crystal; symmetry; system; theory; remark; result
amorphous SiO2 with 4.1 OH per 100 Å² of surface; -; "triethylaluminium adsorbed on a full inhibitor layer of (dimethylamino)trimethylsilane (bound by SiMe3(NMe2) + H* → SiC3H9* + C2H7N; 2.8 per nm²), 1.45 nm² of surface per supercell"; transition-state theory on HSE06-D3(BJ)//r2SCAN+rVV10; "not checked against measurements; one patch of a glass that a learned potential made; the slab has a lower form; with estimated vibrations"; "activation energy for molecular desorption from the Arrhenius equation at 250 °C 0.64 eV; 150 °C rate constant for desorption as the intact molecule, as log10(k/s⁻¹) 9.9; 250 °C rate constant for desorption as the intact molecule, as log10(k/s⁻¹) 11.4; 350 °C rate constant for desorption as the intact molecule, as log10(k/s⁻¹) 12.3"
Cl on O's site in a stack of orthorhombic Hf0.5Zr0.5O2 between W(001) electrodes; -; 2.3 Å from the electrode's outer plane at interface 1, at a site bonded to 2 Hf + 1 W, 7.5×10¹³ per cm²; LAK; one site in one model; "electrons donated by the defect to the electrode (Bader) 0.34; Q_Bader(Cl) -0.80 e"
gas-phase reaction WF6 + HCOOH → W(HCOO)F5 + HF; -; -; transition-state theory with Eckart tunneling on ωB97M-V//ωB97X-D3(BJ) (ωB97X-V for some structures); this method missed its lab check on rates; "log10 of the ratio of reaction rate to collision rate at 100 °C in the high-pressure limit -13.4; log10 of the ratio of reaction rate to collision rate at 200 °C in the high-pressure limit -11.6; log10 of the ratio of reaction rate to collision rate at 300 °C in the high-pressure limit -10.4; log10 of the ratio of reaction rate to collision rate at 400 °C in the high-pressure limit -9.5"
*SiCl3I → *SiCl3 + *I on NbSi2(10-12) (Si-terminated); -; -; rev-vdW-DF2; -; "Si–I distance in the transition state, breaking bond 2.74 Å; ν_imag of the transition state (magnitude, slab frozen) 66 cm-1; transition-state net Bader charge of the adsorbate -0.30 e; ZPVE correction to the forward barrier height -0.02 eV"
monoclinic (P21/c) Hf0.5Zr0.5O2 with Ge on 6.25% of the cation sites; -; stress-free, one quasi-random Hf15Zr15Ge2O64 cell; PBEsol; not checked against measurements; "shortest pseudocubic lattice parameter 5.098 Å; intermediate pseudocubic lattice parameter 5.146 Å; longest pseudocubic lattice parameter 5.309 Å"
beta-gallia; C2/m, #12; Se_O, Wyckoff 4i, first shell of 3 Ga, mean neighbour distance 1.91 Å, at the chemical-potential limit most favourable to the defect (Se: 0 eV, O: -2.31 eV, zero = pure element); r2SCAN with HSE06 band edges; "an unsure finite-size correction; not checked against measurements"; "E_form at the VBM (q = +5) -3.72 eV; E_form at the VBM (q = +4) -3.52 eV; E_form at the VBM (q = +3) -2.14 eV"
a-InGaZnO4 (low density, 5.24 g/cc); -; O atom (bonded to 1 In, 1 Ga and 1 Zn at 1.84 to 2.05 Å), pristine structure from quench run 3; r2SCAN with semicore states; "such values missed their lab check; a learned potential made the glass; the sign means little, as η is near 1"; ¹⁷O quadrupole coupling constant (C_Q) -4.73 MHz
RbIn4; I4/mmm; r2SCAN structure; PBEsol; -; "ballistic conductance per unit area across the (001) plane 0.227 ×10¹⁵ S/m²; ballistic conductance per unit area across the (100) plane 0.420 ×10¹⁵ S/m²; ballistic conductance per unit area across the (110) plane 0.395 ×10¹⁵ S/m²; ballistic conductance per unit area across the (101) plane 0.406 ×10¹⁵ S/m²; ballistic conductance per unit area across the (111) plane 0.389 ×10¹⁵ S/m²"